DFT results

harmonic transition-state theory on RPBE//rev-vdW-DF2 predicts that the decomposition of surface-bound CH₃NCH to surface-bound CH₃N and CH on silicon-terminated CoSi₂(111) has a log10 of the forward rate constant in s⁻¹ (200 °C) of -3.6, a log10 of the forward rate constant in s⁻¹ (300 °C) of -0.8, a log10 of the forward rate constant in s⁻¹ (400 °C) of 1.2 and a log10 of the backward rate constant in s⁻¹ (300 °C, per site at unit coverages) of 9.7. DD-PBE0 on HSE06 geometries gives a magnesium–phosphorus defect pair (Mg_Si–P_Si) in α-quartz SiO₂ (charge 0, spin 1/2, about C1 symmetry, nucleus: Si with 4 O at 1.60 to 1.65 Å, 1.65 Å from the atom with the most spin) (remark: HSE06, which gave the structure, may spread the hole too far; the isotropic part lacks core polarization) an isotropic ²⁹Si hyperfine coupling a of 39.0 MHz and an axial ²⁹Si hyperfine coupling b (A∥ = a + 2b) of -0.92 MHz. optB88-vdW//r²SCAN+rVV10 gives the reaction O-H* + Ru(acac)2(CO)2 → O-Ru(acac)(CO)2* + Hacac (Ru(acac)2(CO)2 = bis(acetylacetonato)dicarbonylruthenium) on Cu₂O(100) model of the Cu native oxide, with 5.6 bridging OH sites per nm² (A = 1.43 nm² per cell) (remark: not checked against measurements) a reaction energy (from the separated reactants to the adsorbed products) of -0.92 eV, a reaction energy (from the separated reactants to the separated products) of 0.52 eV and a desorption energy of the gaseous product of 1.43 eV. ωB97M-V//ωB97X-D3(BJ) gives the gas-phase dissociation WCp(CO)(NO)⁺ → WCp(CO) + NO⁺ (remark: not checked against measurements; far from the other functionals; the double hybrid and the other functionals disagree; a ground state's spin is unsure) a dissociation energy at 0 K of 5.97 eV.